Computed values

| Crystal | Case | Theory | Remark | Shortest bond from adsorbate Br to surface Ti [Å] | Largest change in Br-H bond length on adsorption [Å] |
|---|---|---|---|---|---|
| HBr/anatase TiO2(001) adsorption system with a bare substrate | non-dissociative adsorption, θ = 0.78 nm⁻² | r2SCAN+rVV10 | the real surface's reconstruction is left out; the surface is metastable, as it has a lower form; at best metastable, as a reacted form is lower in r2SCAN+rVV10; a bond of the surface opens | 2.74 | 0.020 |